Calculated properties

| Compound | Symmetry | System | Functional | Result |
|---|---|---|---|---|
| Hf₂RhZr | P4/mmm | +1.6% strain along [110], no Poisson relaxation | GGA-PBEsol | lowest optical phonon at the zone centre (negative if imaginary) 78.01 cm⁻¹ |
| Heusler Co2MnGa | Fm-3m | +4.5% uniaxial strain along [111], other dimensions held | PET-OMat-S (machine-learned potential) | lowest optical phonon at the zone centre (negative if imaginary) 188.0 cm⁻¹ |
| Ba₃LaO₄ | C2/m | (001) in-plane biaxial strain of -4.5% | GGA-PBEsol | lowest optical phonon at the zone centre (negative if imaginary) 81.72 cm⁻¹ |
| Mo₂Nb₃Rh | P4/mmm | - | PET-OMAD-S (machine-learned potential) | lowest optical phonon at the zone centre (negative if imaginary) 80.43 cm⁻¹ |
| HfMo₃NbTa | Cmm2 | - | GGA-PBEsol | lowest optical phonon at the zone centre (negative if imaginary) 53.63 cm⁻¹; electron-phonon coupling constant λ 0.692; electrons' mean free path at 300 K 5.945 nm |
| Bi₂Cu₂O₂SSe | P4mm | - | MACE-MPA-0+D3(BJ) (machine-learned potential) | lowest optical phonon at the zone centre (negative if imaginary) 54.28 cm⁻¹ |
| MgS₆Sr₅ | C2/m | +2.4% [010] uniaxial strain | HSE06 hybrid DFT | lowest optical phonon at the zone centre (negative if imaginary) 59.33 cm⁻¹ |
| RuCuAl6 | Fm-3m | - | PET-OMAD-S (machine-learned potential) | lowest optical phonon at the zone centre (negative if imaginary) 114.7 cm⁻¹ |
| CaNi₂Si | Pmmn | with the lattice vectors of BaNi₂Si | PET-OMat-S (machine-learned potential) | lowest optical phonon at the zone centre (negative if imaginary) 72.45 cm⁻¹ |
| F₆KRhSr | P312 | - | PET-MAD-S 1.6 (machine-learned potential) | lowest optical phonon at the zone centre (negative if imaginary) -66.04 cm⁻¹ |
| CsF₂O₂ | C2/m | with the lattice vectors of RbO₂F₂ | GGA-PBEsol | lowest optical phonon at the zone centre (negative if imaginary) -78.71 cm⁻¹ |
| BrCl₅Cs₂Mn | I4mm | - | GGA-PBEsol | lowest optical phonon at the zone centre (negative if imaginary) 47.30 cm⁻¹ |